Computed values

Crystal  Space group  Case  Functional  Poisson's ratio from the Hill-averaged bulk and shear moduli  Isotropic aggregate V<sub>P</sub> [km/s]  Speed of sound (shear waves, polycrystal) [km/s]  θ<sub>D</sub> from elastic constants [K]  expt.
Ta3Ni  Pm-3n  -  r2SCAN meta-GGA  0.293  4.782  2.587  339.4  -
Ba<sub>2</sub>PtNiSe<sub>6</sub>  #225  -  r2SCAN meta-GGA  0.441  3.403  1.104  128.6  -
NaCaP  F-43m  -  PBEsol+D3  0.254  5.793  3.329  376.8  -
NbPd<sub>7</sub>  #225  at a pressure of 3 GPa  optPBE-vdW  0.332  5.074  2.544  341.7  -
V  #223  -  r2SCAN meta-GGA  0.399  6.355  2.611  368.9  V (Im-3m): Poisson's ratio = 0.36 (293 K), transverse speed of sound = 2.78 km/s (polycrystal, 293 K); V (bcc, Im-3m): longitudinal speed of sound = 6000 m/s; V (phase not stated): Debye temperature = 380 K (bulk value)
KBaSb  #216  -  HSE06 hybrid DFT  0.282  3.109  1.714  158.0  -
ThRhAs  F-43m  -  GGA-PBEsol  0.388  4.166  1.783  213.2  -
rock-salt SrO  Fm-3m  -  optPBE-vdW  0.231  5.797  3.428  434.3  Poisson's ratio = 0.21, longitudinal speed of sound = 5.77 km/s (rock salt, polycrystal), transverse speed of sound = 3.43 km/s (rock salt, single crystal, 300 K, Hill average from single-crystal constants, ultrasonic pulse), Debye temperature = 437.8 K (rock salt, 298 K, from elastic constants, Hill average of single-crystal elastic constants, ultrasonic pulse)